DFT results

compound	space group	functional	density [g/cm³]	mean distance to the nearest neighbour [Å]	lattice constant a [Å]	lattice constant b [Å]	lattice constant c [Å]	β of the conventional cell [°]
In2Ga2AlSb2As3	Cm	DFT (PBE)	5.053	2.566	14.31	4.320	10.54	119.3